DFT results

Cr3Ir (Pm-3n), Al substituting for Ir, 1 in 8 by r2SCAN+rVV10+SOC → density of states within about 0.4 eV of the Fermi level 1.167 states/eV per atom